crystal  space group  method  result
RbNbSBr4  C2  r2SCAN+rVV10  me* at 6° from c 0.74 mₑ; electron effective mass m* along a direction tilted 6° from the reciprocal axis a* 3.8 mₑ; electron mass parallel to the b-axis 7.0 mₑ
YAsS4  P-1  r2SCAN+rVV10  conduction-band effective mass at 12° from [110] 0.55 mₑ; conduction-band effective mass at 17° from [1−10] 0.71 mₑ; me* at 18° from c 4.8 mₑ
Ag3OsF8  P2  r2SCAN+rVV10  electron mass parallel to the b-axis 15 mₑ
C22H28N2O4  P-1  r2SCAN+rVV10  electron effective mass m* along a direction tilted 8° from the reciprocal axis a* 6.8 mₑ; conduction-band effective mass at 19° to the b direction 15 mₑ; conduction-band effective mass at 14° from [011] 28 mₑ
K2Hf(AsO4)2  P-3  r²SCAN  electron eff. mass (ab plane) 0.51 mₑ; electron effective mass me* along the c direction 0.58 mₑ
Mg14CoVO16  Pmmm  r2SCAN+U  electron effective mass me* along the c direction 4.6 mₑ
SrGeVO5  C2/c  r2SCAN+U  me* at 3° from c 0.72 mₑ; electron effective mass m* along a direction tilted 3° from the reciprocal axis a* 3.7 mₑ
Na2BaNiH8  P-3m1  r²SCAN  electron eff. mass (ab plane) 0.63 mₑ; electron effective mass me* along the c direction 0.54 mₑ